r2SCAN predicts that WC-type chromium monocarbide has an elastic constant (C11) of 616 GPa, an elastic constant (C12) of 189 GPa, an elastic constant (C13) of 208 GPa, an elastic constant (C33) of 849 GPa and an elastic constant (C44) of 297 GPa.
r²SCAN+rVV10 predicts that C<sub>6</sub>H<sub>8</sub>CdCl<sub>2</sub>N<sub>2</sub> in P2<sub>1</sub>/m, monoclinic has an elastic constant (C44) of 5.6 GPa, an elastic constant (C55) of 9.2 GPa, an elastic constant (C66) of 2.3 GPa, an elastic constant (C15) of -5.5 GPa, an elastic constant (C25) of 0.4 GPa and an elastic constant (C35) of -7.7 GPa.
r2SCAN predicts that IrCa<sub>2</sub> in I4/mcm, tetragonal has an elastic constant (C11) of 97.1 GPa, an elastic constant (C12) of 41.9 GPa, an elastic constant (C13) of 33.8 GPa, an elastic constant (C33) of 92.4 GPa, an elastic constant (C44) of 19.7 GPa and an elastic constant (C66) of 41.7 GPa.
r2SCAN predicts that NiMnYP<sub>2</sub> in I-4m2, tetragonal has an elastic constant (C11) of 238 GPa, an elastic constant (C12) of 61.4 GPa, an elastic constant (C13) of 71.0 GPa, an elastic constant (C33) of 128 GPa, an elastic constant (C44) of 64.1 GPa and an elastic constant (C66) of 70.0 GPa.